Computed values

Task: estimate the r2SCAN on PBEsol geometries result for Ar on Ir's site at the 1/2⟨110⟩ 60° dislocation in Ir (space group Fm-3m) (Burgers vector 1/2⟨110⟩, line along ⟨110⟩, glide plane (111), one defect per 8.1 Å of line) (remark: this method missed its lab check in other metals).
Answer: defect–dislocation interaction energy, with attraction counted as positive 2.43 eV

Q: What does optB88-vdW//r2SCAN+rVV10 give for the reaction O-H* + Hf(NMe2)4 → O-Hf(NMe2)3* + HNMe2 (Hf(NMe2)4 = tetrakis(dimethylamido)hafnium) at a full inhibitor layer of 3-hexyne (bound by hexyne + H* → C6H11*; 2.5 per nm²) on a-HfO2 with a surface OH coverage of 6.7 per nm² (surface cell area 1.19 nm²) (remark: not checked against measurements; a surface atom is drawn up, over an unknown barrier; one patch of a glass that a learned potential made)?
A: The E(adsorbed products) − E(separated reactants) is -0.49 eV and the reaction energy from the separated reactants to the separated products is 0.05 eV.

Q: What does HSE06 ΔSCF on r2SCAN geometries give for the nearest metal to an H on metal at an O vacancy holding one H (charge -1; with two electrons trapped on metals) in amorphous In-Ga-Zn-O (In:Ga:Zn = 1:1:2) (remark: not checked against measurements; a learned potential made the glass; without the cell's charged background, about 0.2 eV higher per unit of positive charge; most sites may ionize in a larger cell; some sites include a lasting rearrangement of the glass; most sites are probably less stable than at charge +1)?
A: The mean shift in Ga 2p core-electron binding energy (ΔCEBE) across 5 sites where the atom is gallium, measured from that element's average in the defect-free film is -0.10 eV, the lower end of the range of Ga 2p binding-energy shifts ΔEb at 5 Ga sites (zero at the Ga mean of the film without defects) is -0.34 eV and the Ga 2p BE shift vs. the defect-free film's Ga mean (highest of 5 sites occupied by Ga) is 0.39 eV.

Task: estimate the ωB97M-V/SMD//B3LYP-D4 result for Si–N bond cleavage in Si(NHSiH3)(OH)2-NHSiH3 (silicon nitride cluster model) via acid hydrolysis with aqueous H3O⁺ (3 additional explicit H₂O, etchant at 1 mol L⁻¹, associative reaction path) (remark: this method missed its lab check).
Answer: Gibbs free energy of association of the separated reactants into the reactant complex at 25 °C 23.1 kJ mol⁻¹, first transition-state free energy referenced to the reactants at infinite separation (silicon–oxygen bond formation, 25 °C) 38.6 kJ mol⁻¹, ΔG of the first intermediate (adduct) vs. separated reactants at 25 °C 29.9 kJ mol⁻¹, ΔG of the second intermediate vs. separated reactants (adduct, 25 °C) 46.5 kJ mol⁻¹, G_rel of the 3rd intermediate (adduct, T = 25 °C, zero at isolated reactants) -6.7 kJ mol⁻¹ and Gibbs free energy of the product complex relative to the separated reactants at 25 °C -27.1 kJ mol⁻¹

Task: estimate the r2SCAN+rVV10//rev-vdW-DF2 result for SiF2I adsorbed on Si-terminated IrSi(011) (axes b < a < c) (remark: the same calculation in rev-vdW-DF2 missed its lab check; some starts fell apart, so it may be short-lived).
Answer: formation energy w.r.t. HF(g) + SiH4(g) + HI(g) + H2(g) -5.23 eV

Q: What does scalar-relativistic ωB97M-V give for the vanadium–bismuth neutral-atom pair in isolation (lowest-lying state found, central collision (b = 0), energy in the centre-of-mass frame) (remark: not checked against measurements; lacks spin-orbit coupling, which matters here)?
A: The closest-approach distance at 1 eV is 2.048 Å, the closest-approach distance at 3 eV is 1.933 Å, the closest-approach distance at 10 eV is 1.722 Å, the closest-approach distance at 30 eV is 1.470 Å, the closest-approach distance at 100 eV is 1.175 Å and the closest-approach distance at 300 eV is 0.902 Å.

Q: What does DFT (LDA) give for a 5-layer stack of GaS in AbbA CaaC AbbA CaaC AbbA stacking (sites lettered from the bottom, anions in capitals) (remark: not checked against measurements)?
A: The interlayer distance between the facing atomic planes of layers 1 and 2 from the bottom is 3.024 Å, the interlayer distance between the facing atomic planes of layers 2 and 3 from the bottom is 3.017 Å, the interlayer distance between the facing atomic planes of layers 3 and 4 from the bottom is 3.017 Å and the interlayer distance between the facing atomic planes of layers 4 and 5 from the bottom is 3.024 Å.

Q: What does r2SCAN ΔSCF give for a Ga atom (with a share of the trapped electrons; neighbours O at 1.82, 1.86 and 1.90 Å; nearest metal In at 2.60 Å; 3.54 Å from the defect) at an O vacancy holding one H (charge -1; as H on metal; the missing O was bonded to 1 In, 1 Ga and 1 Zn; nearest metals Zn at 1.8 Å, In at 2.3 Å, Ga at 2.8 Å, Zn at 3.2 Å and Ga at 3.5 Å) in amorphous In-Ga-Zn-O (In:Ga:Zn = 1:3:2) (remark: not checked against measurements; a learned potential made the glass; metals trap two of the electrons, and in HSE06 such forms are almost never as stable as charge +1; includes a lasting rearrangement of the glass; without the cell's charged background, about 0.2 eV higher per unit of positive charge)?
A: The XPS chemical shift ΔEb of the Ga 2p level relative to its mean in the defect-free film is -0.40 eV.

Q: What does RPBE at r2SCAN's lattice give for a B–C defect pair (B_Si–C_N) in β-Si3N4 (charge +2, C1 symmetry, local vibrational mode: the highest of 3, mainly a stretch of N-C)?
A: The harmonic frequency ω is 1245 cm⁻¹.

Task: estimate the r2SCAN-D4//PBE0-D3(BJ) result for the gas-phase reaction Ti(NMe2)3(NEt2) → Ti(NMe2)2(NEt2) + NMe2 (remark: not checked against measurements).
Answer: bond dissociation energy at 298 K (as an enthalpy) 323.3 kJ mol⁻¹

Q: What does DFT (r2SCAN) give for a C_3≡Si• defect near the interface of SiO2 on the polar faces of 4H-SiC (0.8 Å into the 4H-SiC from interface 1, the Si face, (0001), of 4H-SiC against SiO2, total charge 0, reaction: Si-H → H in one of that atom's back bonds) (remark: one path at one site in one model; only H's modes are counted; the same calculation in HSE06 missed its lab check)?
A: The forward-barrier shift from zero-point motion with hydrogen is -0.069 eV, the ΔZPE of the forward barrier for D is -0.049 eV, the zero-point energy correction to the reverse barrier for hydrogen is -0.081 eV, the zero-point energy correction to the reverse barrier for deuterium is -0.057 eV, the reaction-energy shift from zero-point motion for ¹H is 0.011 eV and the ZPE correction to the reaction energy (D) is 0.008 eV.

Q: What does r2SCAN+rVV10 give for the reaction MoF6 → MoF5* + F* at a full inhibitor layer of bis(dimethylamino)dimethylsilane (bound by SiMe2(NMe2)2 → SiC4H12N* + C2H6N*; 1.1 per nm²) on bare TiN(100) (1.78 nm² cell) (remark: not checked against measurements; from a constrained structure, not a true saddle; its electronic state is in doubt)?
A: The ETS − E(separated reactants) is -4.77 eV, the activation barrier from the adsorbed state is 0.74 eV and the change in transition-state energy on inhibition, inhibited minus uninhibited, most favourable site on each surface is -0.21 eV.

Q: What does DFT (r2SCAN) give for Ca-Si co-doped wurtzite AlN with 16.7% Ca and 16.7% Si on the cation sites (stress-free, Al32Ca8Si8N48 SQS supercell, one configuration)?
A: The open-circuit longitudinal sound velocity along the c axis is 9.60 km s⁻¹.

Q: What does transition-state theory on RPBE with r2SCAN+rVV10's prefactor give for a single W adatom on the Ta(110) surface whose outermost layer is one-quarter Sn (remark: not checked against measurements; the added element's arrangement is assumed; the prefactor is assumed, and may be tenfold off)?
A: The exchange rate per path with a surface atom at 25 °C is 0.19 s⁻¹, the exchange rate per path with a surface atom at 100 °C is 95 s⁻¹, the exchange rate per path with a surface atom at 250 °C is 110000 s⁻¹ and the exchange rate per path with a surface atom at 400 °C is 5.5e+06 s⁻¹.

Task: estimate the TASK on r2SCAN+rVV10 geometries result for arsenic-doped 2H-WS2 (P63/mmc) at a doping level of 3.7×10²⁰ atoms/cm³ (1% S-site substitution) (layered bulk, neutral dopants in a periodic supercell, undoped r2SCAN+rVV10 lattice parameters, without SOC) (remark: the same calculation in HSE06 missed its lab check).
Answer: calculated carrier-induced bandgap shift at matched hole density (undoped host, uniform neutralising background) 0.003 eV, hole optical mass in the jellium-doped pure host at equal carrier density 0.686 mₑ and unscreened intraband plasma energy ħω_p of the undoped host cell charged with an equal number of holes in jellium 0.859 eV

Q: What does DFT (r2SCAN) give for an O atom (bonded to 2 In and 1 Ga; 2.54 Å from the defect) at interstitial H (charge -1; as H on metal; nearest metals Ga at 1.7 Å, In at 1.9 Å, In at 3.0 Å, Ga at 3.0 Å and In at 3.2 Å) in amorphous In-Ga-Zn oxide (In:Ga:Zn = 2:1:2) (remark: such values missed their lab check; a learned potential made the glass; usually not the lowest form at this charge)?
A: The nuclear quadrupole coupling constant C_Q of ¹⁷O is 3.75 MHz and the η (EFG) is 0.66.